Sc<sub>2</sub>ZnSi (P4/mmm, #123), P = 3 GPa by AM05 → density of states within about 0.2 eV of the Fermi level 0.646 states/eV per atom, mean Fermi velocity 2.948 10⁵ m/s
Nb<sub>4</sub>WC<sub>2</sub>N<sub>3</sub> (P-6m2, #187) by PBE → density of states within about 0.2 eV of the Fermi level 0.357 states/eV per atom
TiZr<sub>2</sub>WSi<sub>4</sub> (Pmm2, #25) by PBEsol → density of states within about 0.2 eV of the Fermi level 0.457 states/eV per atom
LaNiO<sub>3</sub> (R-3c, #167) by AM05 → density of states within about 0.2 eV of the Fermi level 0.455 states/eV per atom
MgAuGa (P-62m), +1% biaxial strain in the (11-20) plane by MS2 → density of states within about 0.2 eV of the Fermi level 0.298 states/eV per atom
Ti<sub>4</sub>HfCN<sub>4</sub> (R3m, #160), (0001) plane strained biaxially by -1.5% by PBEsol → density of states within about 0.2 eV of the Fermi level 0.348 states/eV per atom, energy relative to the unstrained cell 7.688 meV/atom, mean in-plane stress, positive in tension -8.428 GPa
Ga<sub>2</sub>SeTe<sub>2</sub>, isolated sheet, lattice parameters set to Sb<sub>2</sub>SeTe<sub>2</sub> values by PBE (remark: doubtful) → density of states within about 0.2 eV of the Fermi level 0.621 states/eV per atom
NbMoPt<sub>6</sub> (P-6m2, #187) by r2SCAN+rVV10 → density of states within about 0.2 eV of the Fermi level 0.533 states/eV per atom
NiPt<sub>2</sub> (Fm-3m, #225) by PBEsol → density of states within about 0.2 eV of the Fermi level 1.365 states/eV per atom, mean Fermi velocity 2.174 10⁵ m/s, spin polarisation near the Fermi level -31.68 %, largest spin moment on one atom 0.818 μB, Drude plasma energy (mean over directions) 4.246 eV, resistivity times mean free path, ρλ (mean over directions) 8.169 10⁻¹⁶ Ω m²
CsTiBr<sub>3</sub> (P6<sub>3</sub>/mmc, #194), (0001) plane strained biaxially by +3% by PBEsol → density of states within about 0.2 eV of the Fermi level 0.491 states/eV per atom, spin polarisation near the Fermi level 75.40 %, energy relative to the unstrained cell 4.138 meV/atom, mean in-plane stress, positive in tension 0.774 GPa
Li<sub>3</sub>SbAs<sub>2</sub>Cl<sub>2</sub> (Fmm2, #42), P = 3 GPa by SCAN (remark: doubtful) → density of states within about 0.2 eV of the Fermi level 0.130 states/eV per atom
AsTe (F-43m) by r2SCAN → density of states within about 0.2 eV of the Fermi level 0.697 states/eV per atom, mean Fermi velocity 7.039 10⁵ m/s, energy relative to the rocksalt structure 364.6 meV/atom